Calculated properties

Task: estimate the BEEF-vdW result for the (100) surface of MoRh2Cu in I4/mmm (5.8 Å film) (remark: doubtful: it includes the strain energy of another functional's geometry).
Answer: surface energy 2.43 J m⁻²

Q: What does r²SCAN+SOC give for the (110) surface of TiPtCuAl in #216 (8.6 Å thick film)?
A: The work function is 4.42 eV.